At the r2SCAN meta-GGA level, Nb₂MgCO₂ in P-3m1 shows a crystal density of 6.47 g/cm^3, an energy above the lowest-energy combination of other phases of 157 meV/atom, an energy of cohesion of 6.48 eV/atom and a D(EF) of 0.15 per eV per atom.
According to r2SCAN meta-GGA, a (001) slab of NiZr₂Si₄SbTe in I4mm (remark: on the Sb side of (001), next to Sb) has an activation barrier Ea for dissociative adsorption of H₂(g) calculated with the r2SCAN functional of 1.1 eV, a r2SCAN TS energy for H₂ dissociation relative to the gas-phase molecule and clean surface of 1.10 eV and a final-state energy for H₂ dissociation onto adjacent sites (r2SCAN) of 0.20 eV.
According to r2SCAN meta-GGA, a (114) slab of Au₇Ir₃Zr₅ in Imm2 has an E_surf of 1.48 J/m^2.
At the r2SCAN meta-GGA level, Ti₃InN₂ in P6₃/mmc shows a modulus of rigidity of 119 GPa and an E-modulus of 292 GPa.
According to the single-layer tool (HSE06, on r²SCAN+D4's structure), tellurantimony (Sb₂Te₃) (orbitals: Sb Te) has an isolated monolayer bandgap (HSE06) of 1.08 eV.
At the r2SCAN meta-GGA level, Ta₂ScCsS₆ in P6₃/mcm shows a crystal density of 4.37 g/cm^3, an energy above the lowest-energy combination of other phases of 77 meV/atom, an energy of cohesion of 5.35 eV/atom and a D(EF) of 0.49 per eV per atom.
According to r2SCAN meta-GGA, a (114) slab of IrRuY₂ in P4/mmm has a WF of 3.23 eV.
At the r2SCAN meta-GGA level, TaPt9Sn2 in P63/mmc shows a bulk modulus of 235 GPa.
According to r2SCAN meta-GGA, CuLa₃O in Cmcm (remark: the magnetic order is undecided) has a maximum atomic magnetic moment μ_max of 0.06 μB, a magnetization of 0.06 T and a spin polarization ratio at the Fermi energy (absolute value) of 3 %.
According to r2SCAN meta-GGA, a (11-22) slab of Mn₃N in P6₃22 has a WF of 3.67 eV.
At the PBE0 level, GdIn3Ga8F36 in P-3m1 (remark: the magnetic order is undecided) shows a net spin moment of 0.15 μB/atom.
According to r²SCANh, AgGa15As15I in Cm (no spin) has a calculated band-gap energy of 0.75 eV.
According to r²SCAN+rVV10, Al₈Zn₁₆La₅Ba₂Na in P4/mmm has an elongation of the Wulff polyhedron of 1, a flatness of the equilibrium crystal habit of 3.81, a fraction of the Wulff shape covered by the predominant {hkl} family of 65 %, a weighted surface energy of the Wulff shape of 0.59 J/m^2, a formation energy at a particle size of 5 nm of -0.255 eV/atom and a Wulff shape sphericity Ψ of 0.69.
According to r2SCAN meta-GGA, Co₂CrV in Fm-3m has a crystal density of 7.76 g/cm^3, an energy above the lowest-energy combination of other phases of 53 meV/atom, an energy of cohesion of 4.43 eV/atom and a D(EF) of 0.81 per eV per atom.
At the r²SCAN+rVV10 level, Ti₅Na₂B₁₂ in R-3m shows a crystal density of 3.67 g/cm^3, an energy above the lowest-energy combination of other phases of 56 meV/atom, an energy of cohesion of 6.25 eV/atom and a D(EF) of 0.15 per eV per atom.
According to G0W0 with spin-orbit coupling, AgZnGaTe3 in Cm has a calculated band-gap energy of 1.00 eV.
According to r2SCAN meta-GGA, orthorhombic PbCsBr₃ in Pnma has an electronic contribution to the dielectric constant from r2SCAN of 4.09.
At the r2SCAN meta-GGA level, Zr₃Ge₅ in Cmcm shows a bulk modulus of 120 GPa.
At the r²SCAN+rVV10 level, MgSe in P4/nmm shows a net spin moment of 0.00 μB/atom.
According to r2SCAN meta-GGA, IrGd₂O₆ in P321 has a maximum atomic magnetic moment μ_max of 6.86 μB, a magnetization of 0.00 T and a min(E_non-FM) − EFM of -15 meV per magnetic atom.
At the r2SCAN meta-GGA level, the (11-20) surface of Nb3WOs in R-3m shows a WF of 4.50 eV.
At the r2SCAN meta-GGA level, Nb₂BiO₆ in Pnma (remark: the magnetic order is undecided) shows a maximum atomic magnetic moment μ_max of 0.24 μB, a magnetization of 0.10 T, a spin polarization ratio at the Fermi energy (absolute value) of 100 % and a min(E_non-FM) − EFM of 1 meV per magnetic atom.
According to r²SCAN+rVV10, ordered CsSbTe₀.₅Se₁.₅ in P-1 has a net spin moment of 0.00 μB/atom.
At the r2SCAN meta-GGA level, Sr2LaAl2O7 in I4/mmm shows a formation energy per atom of -3.21 eV/atom.